First-principles data

| formula | symmetry | theory | result |
|---|---|---|---|
| KEuHgBi | No. 216 | r2SCAN+rVV10 | energy above the convex hull 21 meV/atom; cohesive energy per atom 2.33 eV/atom; volumetric mass density 7.76 g/cc; formation energy per atom including spin-orbit coupling -0.679 eV/atom |
| C2H4N6O | No. 34 | r2SCAN+rVV10 | E_f -0.06 eV/atom |
| CaAlCmO4 | No. 107 | r²SCAN | total magnetic moment 0.00 μB per formula unit |
| NiRh2Sn4 | No. 12 | r²SCAN | real part of the relative permittivity at 633 nm -0.55; ε_2 at 633 nm 19 |
| CaLa2Cu | No. 99 | r²SCAN | interband imaginary permittivity ε″ at 3 eV 7.4; interband imaginary permittivity ε″ at 5 eV 4.1 |
| La4ZnAl | No. 12 | r²SCAN | bulk elastic modulus 36 GPa |
| Hf4ZrC4 | No. 87 | r²SCAN | shear modulus 153 GPa; elastic modulus (E) 366 GPa; Poisson ratio 0.20; volumetric mass density 11.2 g/cc; inverse volume compressibility 201 GPa; Ranganathan–Ostoja-Starzewski anisotropy index 0.04 |
| V3Ru3Pt2 | No. 47 | r²SCAN | volume 13.9 Å³ per atom |
| Rb6InBi3 | P21/m | r2SCAN+rVV10 | energy above the convex hull 0.0 meV/atom; cohesive energy per atom 2.03 eV/atom; volumetric mass density 4.80 g/cc; formation energy per atom including spin-orbit coupling -0.509 eV/atom |
| FrCu2Cl6 | C2/m | HSE | max. abs. magnetic moment per Cu atom (within atomic spheres) 0.45 Bohr magnetons |
| Cs3SrCd2Cl9 | No. 164 | r2SCAN+rVV10 | in-plane (ab) hole effective mass 1.3 m_e; hole effective mass along the c axis 1.9 m_e |
| Gd2CuPo2O6(SO4)2 | No. 2 | r2SCAN+U | Gd 5d orbital occupancy per atom 1.1; Gd 5d-band center vs. VBM (occupied states) -3.56 eV; Gd 4f orbital occupancy per atom 7.1; Gd 4f-band center vs. VBM (occupied states) -2.97 eV; Cu 3d orbital occupancy per atom 9.2; Cu 3d-band center vs. VBM (occupied states) -3.09 eV |